First-principles data

Formula; Space group; System; Functional; Work function [eV]
FeCo5Ni2(100) surface; I4/mmm; d_slab = 6.9 Å; PBEsol; 4.76
Ti5S4(110) surface; I4/m; d_slab = 6.6 Å; PBEsol; 3.59
TiW3; Immm; (010) surface, 4.4 Å film; r2SCAN; 4.63
MoPt2Si2Ge; -; thin film exposing the (010) face, about 9 Å thick, orientation given in the ordered crystal's axes, with nickel in place of the outermost silicon; HSE12s; 4.57
RhPt3(100) surface; I4/mmm; d_slab = 5.8 Å; HSE06; 5.59
Ti2VSi3(010) surface; Amm2; d_slab = 9.3 Å; BLYP; 4.03
Sc6SiSe5; -; thin film exposing the (010) face, roughly 12 Å in thickness, corresponding to a {110} face of the cubic parent; LDA; 3.33
ZrAuGa(11-20) surface; P-6m2; d_slab = 8.7 Å; PBEsol; 4.56